With DFT (r2SCAN), we obtain for the (0 0 1) facet of orthorhombic NaAlC2N4 (#58) a surface energy of 0.35 J/m2.

Calculations on rhombohedral Al3B (#166) with DFT (r2SCAN) yield a bulk modulus of 112 GPa.

Calculations on tetragonal Al2GeAs (#115) with r2SCAN, from the Fermi surface yield a mean plasma frequency of 4.24 eV.

Calculations on tetragonal AlInBeS4 (#82) with DFT (r2SCAN) yield a calculated band gap of 2.90 eV.